tetragonal Cu5ZnGa2 (I4/mmm, no. 139)
functional: DFT (r2SCAN)
Vzz(Zn): -1.10 ×10²¹ V/m²
quadrupole asymmetry parameter for zinc: 0.00
absolute value of eQV_zz/h at the zinc nucleus: 3.23 MHz
highest zero-field quadrupole resonance frequency of the Zn nuclei: 0.970 MHz
Vzz(Ga): -1.41 ×10²¹ V/m²
quadrupole asymmetry parameter for gallium: 0.85

tetragonal Hf4AlAs (I422, no. 97)
functional: DFT (r2SCAN)
Vzz(Hf): -15.2 ×10²¹ V/m²
quadrupole asymmetry parameter for hafnium: 0.78
absolute value of eQV_zz/h at the hafnium nucleus: 1237 MHz
highest zero-field quadrupole resonance frequency of the Hf nuclei: 248 MHz
Vzz(Al): 4.64 ×10²¹ V/m²
quadrupole asymmetry parameter for aluminum: 0.00

cubic Gd4MgIr (F-43m, no. 216)
functional: DFT (r2SCAN)
Vzz(Mg): 0.49 ×10²¹ V/m²
quadrupole asymmetry parameter for magnesium: 0.11
absolute value of eQV_zz/h at the magnesium nucleus: 2.36 MHz
highest zero-field quadrupole resonance frequency of the Mg nuclei: 0.706 MHz

tetragonal Tl2ZnSnTe4 (I-42m, no. 121)
functional: r2SCAN+rVV10
Vzz(Tl): 2.76 ×10²¹ V/m²
quadrupole asymmetry parameter for thallium: 0.21
Vzz(Zn): -0.053 ×10²¹ V/m²
quadrupole asymmetry parameter for zinc: 0.00
absolute value of eQV_zz/h at the zinc nucleus: 0.157 MHz
highest zero-field quadrupole resonance frequency of the Zn nuclei: 0.047 MHz

orthorhombic Rb2CuBr2Cl2 (Cmce, no. 64)
functional: r2SCAN+U+rVV10
Vzz(Rb): 0.45 ×10²¹ V/m²
quadrupole asymmetry parameter for rubidium: 0.02
absolute value of eQV_zz/h at the rubidium nucleus: 1.45 MHz
highest zero-field quadrupole resonance frequency of the Rb nuclei: 0.727 MHz
Vzz(Cu): -11.3 ×10²¹ V/m²
quadrupole asymmetry parameter for copper: 0.02

Co2Rh4Pt3 (C2/m)
functional: DFT (r2SCAN)
Vzz(Co): 3.95 ×10²¹ V/m²
quadrupole asymmetry parameter for cobalt: 0.61
absolute value of eQV_zz/h at the cobalt nucleus: 40.2 MHz
highest zero-field quadrupole resonance frequency of the Co nuclei: 8.26 MHz

tetragonal Ba2Mn2S5 (P4/mmm, no. 123)
functional: DFT (r2SCAN)
Vzz(Mn): 3.55 ×10²¹ V/m²
quadrupole asymmetry parameter for manganese: 0.00
absolute value of eQV_zz/h at the manganese nucleus: 28.3 MHz
highest zero-field quadrupole resonance frequency of the Mn nuclei: 8.50 MHz

monoclinic Co5PdTe12 (C2/m, no. 12)
functional: r2SCAN+rVV10
Vzz(Pd): 0.63 ×10²¹ V/m²
quadrupole asymmetry parameter for palladium: 0.00
absolute value of eQV_zz/h at the palladium nucleus: 10.0 MHz
highest zero-field quadrupole resonance frequency of the Pd nuclei: 3.01 MHz